With LDA, we obtain for Ag2HgSnSe4 (Pmn21) (remark: doubtful: it includes the strain energy of another functional's geometry) a heat of formation of -0.10 eV per atom.
With PBEsol, we obtain for Ti8In (I4/mmm) a volume per atom of 17.1 Å^3/atom.